When orthorhombic Al2Au4Y3 (space group Amm2) is calculated with r2SCAN (remark: metallic, and in good metals electrons carry most of the heat), the Pugh ratio (K/G) is 3.84, the longitudinal wave speed c_L is 3.77 km s⁻¹, the sound velocity v_T (shear mode) is 1.66 km s⁻¹, the mean acoustic wave velocity is 1.87 km s⁻¹, the T_D is 202 K and the minimum phonon thermal conductivity is 0.52 W m⁻¹ K⁻¹. We ran r²SCAN+U on ZnCoO3 (space group P-1) and found that its Pugh ratio (K/G) is 2.98, its longitudinal wave speed c_L is 6.77 km s⁻¹, its sound velocity v_T (shear mode) is 3.26 km s⁻¹, its mean acoustic wave velocity is 3.67 km s⁻¹, its T_D is 516 K and its minimum phonon thermal conductivity is 1.7 W m⁻¹ K⁻¹. When monoclinic ScY4La (space group C2/m) is calculated with r2SCAN (remark: metallic, and in good metals electrons carry most of the heat), the Pugh ratio (K/G) is 1.83, the longitudinal wave speed c_L is 3.69 km s⁻¹, the sound velocity v_T (shear mode) is 2.07 km s⁻¹, the mean acoustic wave velocity is 2.30 km s⁻¹, the T_D is 214 K and the minimum phonon thermal conductivity is 0.43 W m⁻¹ K⁻¹. We ran r2SCAN on cubic GaRuFeTa (space group F-43m) and found that its Pugh ratio (K/G) is 1.87, its longitudinal wave speed c_L is 5.88 km s⁻¹, its sound velocity v_T (shear mode) is 3.28 km s⁻¹, its mean acoustic wave velocity is 3.66 km s⁻¹, its T_D is 455 K and its minimum phonon thermal conductivity is 1.2 W m⁻¹ K⁻¹. We ran r2SCAN on orthorhombic ZnSeO3 (space group Pnma) and found that its Pugh ratio (K/G) is 2.04, its longitudinal wave speed c_L is 5.29 km s⁻¹, its sound velocity v_T (shear mode) is 2.88 km s⁻¹, its mean acoustic wave velocity is 3.22 km s⁻¹, its T_D is 425 K and its minimum phonon thermal conductivity is 1.2 W m⁻¹ K⁻¹. We ran r2SCAN on tetragonal Pd3ZrSr2As4 (space group P-4m2) (remark: metallic, and in good metals electrons carry most of the heat) and found that its Pugh ratio (K/G) is 2.83, its longitudinal wave speed c_L is 4.26 km s⁻¹, its sound velocity v_T (shear mode) is 2.09 km s⁻¹, its mean acoustic wave velocity is 2.34 km s⁻¹, its T_D is 253 K and its minimum phonon thermal conductivity is 0.62 W m⁻¹ K⁻¹. When rhombohedral GaIr3Ca2 (space group R-3m) is calculated with r2SCAN (remark: metallic, and in good metals electrons carry most of the heat), the Pugh ratio (K/G) is 2.66, the longitudinal wave speed c_L is 4.45 km s⁻¹, the sound velocity v_T (shear mode) is 2.22 km s⁻¹, the mean acoustic wave velocity is 2.50 km s⁻¹, the T_D is 285 K and the minimum phonon thermal conductivity is 0.73 W m⁻¹ K⁻¹. We ran r²SCAN+rVV10 on monoclinic Th(NO3)2(OH)2·2H2O (space group C2/c) and found that its Pugh ratio (K/G) is 2.11, its longitudinal wave speed c_L is 4.18 km s⁻¹, its sound velocity v_T (shear mode) is 2.25 km s⁻¹, its mean acoustic wave velocity is 2.51 km s⁻¹, its T_D is 355 K and its minimum phonon thermal conductivity is 1.1 W m⁻¹ K⁻¹. We ran r2SCAN on orthorhombic ordered Zr2.5Ti2.5Ge3 (space group Amm2) (remark: metallic, and in good metals electrons carry most of the heat) and found that its Pugh ratio (K/G) is 1.55, its longitudinal wave speed c_L is 6.17 km s⁻¹, its sound velocity v_T (shear mode) is 3.63 km s⁻¹, its mean acoustic wave velocity is 4.03 km s⁻¹, its T_D is 459 K and its minimum phonon thermal conductivity is 1.1 W m⁻¹ K⁻¹. When tetragonal Pt3FeCa2Si4 (space group P-4m2) is calculated with r2SCAN (remark: metallic, and in good metals electrons carry most of the heat), the Pugh ratio (K/G) is 2.73, the longitudinal wave speed c_L is 4.82 km s⁻¹, the sound velocity v_T (shear mode) is 2.39 km s⁻¹, the mean acoustic wave velocity is 2.68 km s⁻¹, the T_D is 310 K and the minimum phonon thermal conductivity is 0.80 W m⁻¹ K⁻¹. When rhombohedral AgCSO3F3 (space group R-3) is calculated with r²SCAN+rVV10, the Pugh ratio (K/G) is 2.80, the longitudinal wave speed c_L is 2.70 km s⁻¹, the sound velocity v_T (shear mode) is 1.33 km s⁻¹, the mean acoustic wave velocity is 1.49 km s⁻¹, the T_D is 185 K and the minimum phonon thermal conductivity is 0.52 W m⁻¹ K⁻¹. We ran r2SCAN on tetragonal Al2InSc9 (space group P4/mmm) (remark: metallic, and in good metals electrons carry most of the heat) and found that its Pugh ratio (K/G) is 1.47, its longitudinal wave speed c_L is 5.95 km s⁻¹, its sound velocity v_T (shear mode) is 3.55 km s⁻¹, its mean acoustic wave velocity is 3.93 km s⁻¹, its T_D is 416 K and its minimum phonon thermal conductivity is 0.92 W m⁻¹ K⁻¹.